Calculated properties

KLaZr<sub>2</sub>O<sub>6</sub> in I-42m by PBE (remark: doubtful) -> mean electron effective mass 2.43 m_e
InAlO<sub>3</sub> in R32, -1.5% (11-20) biaxial strain by PBE -> mean electron effective mass 0.26 m_e
KCa<sub>4</sub>AsO<sub>3</sub> in P-6m2 by r2SCAN -> mean electron effective mass 0.42 m_e
Cu<sub>4</sub>OS in P-43m by PBE+U -> mean electron effective mass 0.48 m_e
ScB<sub>7</sub>N<sub>8</sub> in Amm2 by PBE+D3(BJ) -> mean electron effective mass 1.31 m_e
ordered Sc<sub>0.5</sub>In<sub>0.5</sub>N in P4/mmm by PW91 -> mean electron effective mass 0.09 m_e
Cs<sub>4</sub>NiAs<sub>2</sub>Cl<sub>12</sub> in R-3m by LDA (remark: doubtful) -> mean electron effective mass 3.07 m_e
SiGe5N8 in I-4, -0.75% biaxial strain in the (001) plane by LAK -> mean electron effective mass 0.27 m_e